Simulation summary

crystal  space group  theory  formation enthalpy [eV/atom]
HfMoSi  #156  GGA-PBEsol  -0.1
ZrSi5C6  #156  GGA-PBEsol  -0.1